compound, symmetry, system, method, remark, result
monoclinic WMoS2Se2, Cm, under uniaxial strain of +1.2% in the [001] direction, rVV10, doubtful, me* 0.59 m₀
rhombohedral Zr3CN, R3c, (0001) in-plane biaxial strain of +3%, DFT (PBEsol), -, cell parameter a 5.826 Å; lattice constant c 15.50 Å; density ρ 6.553 g/cm3; average distance from each atom to its closest neighbor 2.291 Å; minimum first-shell coordination distance d_min of Zr 2.284 Å; longest center-to-vertex distance in the Zr coordination polyhedron 2.344 Å